First-principles data

## Cs$_2$(N$_3$)I [I4/mmm], C at the N position
r²SCAN+rVV10, against HSE06's band edges results
depth of the donor charge transition level from the CBM: 3.03 eV
acceptor ionization energy: 2.32 eV
depth of the defect's deepest level from the nearer band edge: 2.32 eV

## InSi54As18 [P-3m1]
r²SCAN results
net magnetic moment μ: 0.00 μB per atom

## corundum-type In$_2$O$_3$
HSE results
remark: or more
HSE06 minimum direct CB1–CB2 splitting near the CBM: 3 eV

## TlAsS$_3$ [Immm], (100) face
r²SCAN+rVV10 results
surface energy σ: 0.26 J/m²

## BaHf$_2$SnS$_6$ [P2$_1$/m]
r²SCAN+rVV10 results
E$_{form}$: -1.70 eV per atom

## Tm$_{16}$BiTe$_{26}$ [C2/m]
r²SCAN+rVV10 results
mass per unit volume: 7.18 g/cm^3
energy above the lowest-energy combination of other phases: 29 meV atom⁻¹
DOS at E$_F$: 0.19 per eV per atom

## TaAl$_3$ [Pm$\bar{3}$m], (111) face
RPBE results
O adsorption energy (RPBE): -0.97 eV

## AsTe$_2$ [C2/m]
r²SCAN+rVV10 results
cell volume per atom: 29.4 Å3/atom

## ErMgAu [P$\bar{6}$2m]
r²SCAN results
bulk modulus: 81 GPa

## Ba$_4$MgTeO$_8$ [Cmmm]
r²SCAN+rVV10 results
E$_{form}$: -2.67 eV per atom

## LaCeTiO$_5$ [P2$_1$/m]
r²SCAN results
cell volume per atom: 15.2 Å3/atom

## MgCo$_{10}$Zn$_4$Si$_5$ [P4/m], (001) face, slab: large
r²SCAN results
hydrogen adsorption energy calculated with the r²SCAN functional: -0.43 eV

## BaMgBeAl$_2$N$_4$ [I4/m]
r²SCAN results
calculated band-gap energy: 2.66 eV

## NaLi$_2$As [Fm$\bar{3}$m], H interstitial defect
r²SCAN+rVV10, against HSE06's band edges results
depth of the donor charge transition level from the CBM: 0.88 eV
depth of the defect's deepest level from the nearer band edge: 0.87 eV
formation energy of H_i⁺ at the VBM: 0.99 eV

## NaGdI$_4$ [P2/c]
HSE results
calculated min. direct gap: 4.09 eV

## SrCaYAgHg$_2$O$_6$ [P2$_1$/m]
an optimally tuned hybrid with spin-orbit coupling results
calculated band-gap energy: 3.65 eV